DFT results

Task: estimate the RPBE//rev-vdW-DF2 result for Al(CH3CH(CH2)CH3)2Cl* decomposition to Al(CH3CH(CH2)CH3)2* + Cl* on the Al termination of Ni2Al3(10-11).
Answer: barrier height from the adsorbed reactant to the transition state 0.16 eV and transition-state energy referenced to the vapor-phase reactant -0.33 eV

Q: What does r²SCAN+rVV10 give for the removal of one surface atom as IrF(g) on F-adsorbed Ir(100) (θ = 13.6 F/nm², initially adsorbate-free surface) (in-plane supercell area: 1.18 nm2) (remark: not checked against measurements; an upper bound)?
A: The minimum removal energy over the sites sampled, any ligands coming from the surface is 6.76 eV.

Task: estimate the LAK with a full core hole on r²SCAN geometries result for an O atom (neighbours Ga at 1.77 Å (which has 4 O), Zn at 1.89 Å (3 O), Zn at 1.97 Å (4 O); 2.94 Å from the defect) at an O vacancy (charge +2; the missing O was bonded to 3 Ga; nearest metals Ga at 2.3 Å, Ga at 2.3 Å, Ga at 2.9 Å, Zn at 3.0 Å and Ga at 3.0 Å) in amorphous 1:4:1 indium-gallium-zinc oxide (broadened by 1 eV, energy scale aligned to the experimental peak of ZnO) (remark: not checked against measurements; a learned potential made the glass; includes a lasting rearrangement of the glass).
Answer: O K-edge absorption cross section at the 1st of 4 peaks 1.00 Mb, O K-edge XAS peak cross-section (peak 2 of 4) 0.84 Mb, O K-edge XAS peak height (absolute cross section, 3rd of 4 peaks) 0.66 Mb and O K-edge absorption cross section at the 4th of 4 peaks 0.41 Mb

Q: What does DFT (PBEsol) give for the band of the Hf-O stretch of O bonded to Hf and Ta (mixed with the antisymmetric Hf-O stretch of O bonded to three Hf and Ta; one mode per cell) at the reacting site after the step O-H* + TaCl5 → O-TaCl4* + HCl on hydroxylated monoclinic HfO2(-111) slab carrying 2.3 bridging and 2.3 terminal OH groups per square nanometer (slab model with a cell area of 1.3 nm²) (remark: such values missed their lab check in r2SCAN+rVV10; the product may have lower forms)?
A: The ω_harm is 538 cm-1.